Calculated properties

r2SCAN gives In substituting for Nb (7-fold site) in Nb3B4 [C2/m] (1 in 15) a density of states within about 0.4 eV of the Fermi level of 0.261 states/eV per atom.
HSE06 predicts that a neutral V(Ir) center (8-fold site) in Ir2Ni3Cu3Al8 [No. 99] (32-atom cell) has a density of states within about 0.4 eV of the Fermi level of 0.231 states/eV per atom.